DFT results

Nb3MoCu2Al6 (P3m1) by DFT-PBEsol -> density of states within about 0.4 eV of the Fermi level 0.351 states/eV per atom
B₂OTi₃ (C2/m) by r2SCAN-L -> density of states within about 0.4 eV of the Fermi level 0.278 states/eV per atom
Zr2NiSi3 (P63/mmc) by vdW-DF3-opt1 -> density of states within about 0.4 eV of the Fermi level 0.416 states/eV per atom
Mg2VSb3 (Cmcm) by DFT-PBEsol -> density of states within about 0.4 eV of the Fermi level 0.598 states/eV per atom